Computed values

1. one added water molecule (whole or as two hydroxyls) in amorphous Ga-Zn oxide (Ga:Zn = 5:1), at a site beside a void where it rests at charge 0 as a whole molecule, with O bonded to Ga at 2.14 Å: DD-PBE0 (remark: a learned potential made the glass; not checked against measurements, and a related check on crystals missed; one site in one model) energy of the dissociated state (two OH groups) relative to the molecular state 0.04 eV